First-principles data

monoclinic Mg2ZnI6 (space group C2/m)
functional: r²SCAN+D3(BJ)
energy of formation: -1.25 eV/atom

orthorhombic Ga5Al3Sb2As6 (space group Amm2)
functional: DFT (r2SCAN)
energy of formation: -0.43 eV/atom

orthorhombic AlInGa4PAs5 (space group Pmm2)
functional: r²SCAN+rVV10
remark: doubtful: it includes the strain energy of another functional's geometry
energy of formation: -0.45 eV/atom

monoclinic ZnInCd3 (space group Cm)
functional: hybrid DFT (HSE06)
energy of formation: 0.09 eV/atom

cubic La3AlO (space group Pm-3m)
functional: DFT (r2SCAN)
energy of formation: -1.46 eV/atom

cubic HfZrCo4 (space group F-43m)
functional: hybrid DFT (HSE06)
energy of formation: 0.23 eV/atom

trigonal SnPAsO6 (space group P312)
functional: SOGGA
energy of formation: -1.61 eV/atom

monoclinic Cs2SnCl4Br2 (space group C2/m)
functional: DFT (LDA)
remark: doubtful: it includes the strain energy of another functional's geometry
energy of formation: -1.64 eV/atom

monoclinic AuBiO2 (space group C2/m)
functional: DFT (PBEsol)
energy of formation: -0.73 eV/atom

YAu3P (space group P4mm)
functional: DFT (r2SCAN)
energy of formation: -0.56 eV/atom

rhombohedral InGa3Te2Se2 (space group R3m)
functional: r²SCAN+D4
energy of formation: -0.49 eV/atom

tetragonal Al5As4Sb (space group I-4m2)
functional: PET-OMat-S (machine-learned potential)
energy of formation: -0.40 eV/atom